Simulation summary

Within r2SCAN+rVV10, ordered Cs0.5K0.5InI4 (R-3) is found to have an In 5p electron count per atom (filled states) of 1.6, an I 5p electron count per atom (filled states) of 5.3 and a centre of gravity of the occupied I 5p states with respect to the top of the valence band of -1.10 eV.

Within r²SCAN, KDyMo2O8 (Pbcn) is found to have a K 3p electron count per atom (filled states) of 6.0, a centre of gravity of the occupied K 3p states with respect to the top of the valence band of -10.81 eV, a Dy 5d electron count per atom (filled states) of 1.1, a centre of gravity of the occupied Dy 5d states with respect to the top of the valence band of -2.95 eV, a Mo 4d electron count per atom (filled states) of 3.4 and a centre of gravity of the occupied Mo 4d states with respect to the top of the valence band of -3.76 eV.

ordered Ba0.5Sr0.5CeO3 (P21/m) was studied in r²SCAN, where its Ba 5p electron count per atom (filled states) equals 5.9, its centre of gravity of the occupied Ba 5p states with respect to the top of the valence band equals -10.47 eV, its Ce 5d electron count per atom (filled states) equals 1.5, its centre of gravity of the occupied Ce 5d states with respect to the top of the valence band equals -2.15 eV, its Ce 4f electron count per atom (filled states) equals 0.9 and its centre of gravity of the occupied Ce 4f states with respect to the top of the valence band equals -0.86 eV.

Within r²SCAN, CsPrMo2O8 (Pccm) is found to have an O 2p electron count per atom (filled states) of 4.8 and a centre of gravity of the occupied O 2p states with respect to the top of the valence band of -1.87 eV.

BaAuGe2 (Cmcm) was studied in r²SCAN, where its Ba 5p electron count per atom (filled states) equals 6.0, its centre of gravity of the occupied Ba 5p states with respect to the Fermi energy equals -13.98 eV, its Au 5d electron count per atom (filled states) equals 9.6, its centre of gravity of the occupied Au 5d states with respect to the Fermi energy equals -5.06 eV, its Ge 4s electron count per atom (filled states) equals 1.6 and its centre of gravity of the occupied Ge 4s states with respect to the Fermi energy equals -8.45 eV.

Y3Ga11 (Immm) was studied in r²SCAN, where its Y 4d electron count per atom (filled states) equals 2.2, its centre of gravity of the occupied Y 4d states with respect to the Fermi energy equals -2.84 eV, its Ga 4s electron count per atom (filled states) equals 1.0, its centre of gravity of the occupied Ga 4s states with respect to the Fermi energy equals -6.91 eV, its Ga 4p electron count per atom (filled states) equals 2.1 and its centre of gravity of the occupied Ga 4p states with respect to the Fermi energy equals -4.17 eV.

Within r²SCAN, Cs2KZnF6 (Fm-3m) is found to have a Cs 5p electron count per atom (filled states) of 5.9, a centre of gravity of the occupied Cs 5p states with respect to the Fermi energy of -5.12 eV, a K 3p electron count per atom (filled states) of 6.0, a centre of gravity of the occupied K 3p states with respect to the Fermi energy of -10.30 eV, a Zn 3d electron count per atom (filled states) of 9.7 and a centre of gravity of the occupied Zn 3d states with respect to the Fermi energy of -4.58 eV.

BaAu9Sb2 (R-3m) was studied in r²SCAN, where its Sb 5p electron count per atom (filled states) equals 3.3 and its centre of gravity of the occupied Sb 5p states with respect to the Fermi energy equals -3.23 eV.